sodium pentasulfide (Pnma); r2SCAN with spin–orbit coupling; undoped carriers of each sign (900 K) 2.5e+15 per cm³
SrGa2As2 (P2/m); r2SCAN with spin–orbit coupling (remark: The undoped crystal's own electrons and holes change the coefficient by 10 μV/K or more up to 10¹⁹ per cm³ at 900 K, and the second set's often at heavier doping and lower temperature too. Those values hang on the gap, and on giving electrons and holes the same relaxation time. r2SCAN usually makes a gap too narrow. HSE06 gives these bands a gap of 0.83 eV); undoped carriers of each sign (300 K) 4.7e+13 per cm³; undoped carriers of each sign (600 K) 4.9e+16 per cm³; undoped carriers of each sign (900 K) 8.2e+17 per cm³
indium sulfide (R3̄c); r2SCAN with spin–orbit coupling (remark: The undoped crystal's own electrons and holes change the coefficient by 10 μV/K or more up to 10¹⁸ per cm³ at 900 K, and the second set's often at heavier doping and lower temperature too. Those values hang on the gap, and on giving electrons and holes the same relaxation time. r2SCAN usually makes a gap too narrow. HSE06 gives these bands a gap of 1.40 eV); undoped carriers of each sign (600 K) 2.1e+15 per cm³; undoped carriers of each sign (900 K) 1.1e+17 per cm³
TaTc (Pm3̄m); r2SCAN with spin–orbit coupling (remark: The undoped crystal's own electrons and holes change the coefficient by 10 μV/K or more up to 10²¹ per cm³ at 300 K, up to 10²¹ at 600 K and up to 10²¹ at 900 K, and the second set's often at heavier doping and lower temperature too. Those values hang on the overlap, and on giving electrons and holes the same relaxation time. HSE06 gives these bands no gap); undoped carriers of each sign (300 K) 3.8e+21 per cm³; undoped carriers of each sign (600 K) 3.8e+21 per cm³; undoped carriers of each sign (900 K) 3.8e+21 per cm³
Cs₂PdI₂Br₄ (I4/mmm); HSE06 with spin–orbit coupling; undoped carriers of each sign (600 K) 3.7e+15 per cm³; undoped carriers of each sign (900 K) 2.2e+17 per cm³
ordered In₀.₇₅Al₀.₂₅Sb (I4̄2m); HSE06 with spin–orbit coupling; undoped carriers of each sign (600 K) 9e+15 per cm³; undoped carriers of each sign (900 K) 1.7e+17 per cm³
beta-cadmium diphosphide; r2SCAN with spin–orbit coupling; undoped carriers of each sign (900 K) 9.7e+15 per cm³
TlNbOBr₄ (C2); r2SCAN with spin–orbit coupling; undoped carriers of each sign (600 K) 7.6e+14 per cm³; undoped carriers of each sign (900 K) 8.4e+16 per cm³
CaAl2Si2-type BaMg₂As₂; r2SCAN with spin–orbit coupling; undoped carriers of each sign (900 K) 3e+16 per cm³
Ag₂SnTeS₂ (Cmc2₁); HSE06 with spin–orbit coupling; undoped carriers of each sign (600 K) 6.8e+14 per cm³; undoped carriers of each sign (900 K) 4.7e+16 per cm³
thallium indium disulfide-III; HSE06 with spin–orbit coupling; undoped carriers of each sign (600 K) 1.6e+16 per cm³; undoped carriers of each sign (900 K) 4e+17 per cm³
HoMgIn (P6̄2m); HSE06; undoped carriers of each sign (300 K) 3.6e+20 per cm³; undoped carriers of each sign (600 K) 3.9e+20 per cm³; undoped carriers of each sign (900 K) 4.4e+20 per cm³
CrB-type vanadium monoboride (Cmcm); HSE06 with spin–orbit coupling; undoped carriers of each sign (300 K) 3e+21 per cm³; undoped carriers of each sign (600 K) 3.1e+21 per cm³; undoped carriers of each sign (900 K) 3.2e+21 per cm³
tungsten ditelluride (R3m); r2SCAN with spin–orbit coupling (remark: The undoped crystal's own electrons and holes change the coefficient by 10 μV/K or more up to 10¹⁹ per cm³ at 900 K, and the second set's often at heavier doping and lower temperature too. Those values hang on the gap, and on giving electrons and holes the same relaxation time. r2SCAN usually makes a gap too narrow. HSE06 gives these bands a gap of 0.96 eV); undoped carriers of each sign (600 K) 6.1e+16 per cm³; undoped carriers of each sign (900 K) 1.6e+18 per cm³
wurtzite GeSi (P63mc); r2SCAN with spin–orbit coupling (remark: The undoped crystal's own electrons and holes change the coefficient by 10 μV/K or more up to 10¹⁸ per cm³ at 600 K and up to 10¹⁹ at 900 K, and the second set's often at heavier doping and lower temperature too. Those values, of which some even have their sign reversed, hang on the gap, and on giving electrons and holes the same relaxation time. r2SCAN usually makes a gap too narrow. HSE06 gives these bands a gap of 0.91 eV); undoped carriers of each sign (300 K) 1.3e+14 per cm³; undoped carriers of each sign (600 K) 1.7e+17 per cm³; undoped carriers of each sign (900 K) 2.5e+18 per cm³
NdPt₃B (P4mm); r2SCAN with spin–orbit coupling (remark: The undoped crystal's own electrons and holes change the coefficient by 10 μV/K or more up to 10²¹ per cm³ at 300 K, up to 10²¹ at 600 K and up to 10²¹ at 900 K, and the second set's often at heavier doping and lower temperature too. Those values, of which some even have their sign reversed, hang on the overlap, and on giving electrons and holes the same relaxation time. r2SCAN can close a real gap. In the DFT code and without spin-orbit coupling, HSE06 gives these bands no gap); undoped carriers of each sign (300 K) 1.9e+21 per cm³; undoped carriers of each sign (600 K) 2e+21 per cm³; undoped carriers of each sign (900 K) 2e+21 per cm³